Calculated properties

rhombohedral CoNi$_3$Si$_4$ (space group No. 146), +2% equibiaxial strain in (11-20) by DFT (PBEsol) → atomic volume 11 Å^3/atom